Calculated properties

formula & space group & method & separation of the n-type and p-type Fermi-level pinning energies [eV] \\
\hline
ScAlCO & #186 & derived from HSE06, and from the study of doping limits (r2SCAN, against HSE06's band edges) & 2.41 \\
TiSnO$_{4}$ & #65 & derived from HSE06, and from the study of doping limits (r2SCAN, against HSE06's band edges) & 2.62 \\
KMgAs & #129 & derived from HSE06, and from the study of doping limits (r2SCAN, against HSE06's band edges) & 2.87 \\
Ag2InGaTe2Se2 & C2 & derived from HSE06, and from the study of doping limits (r2SCAN, against HSE06's band edges) & 0.99 \\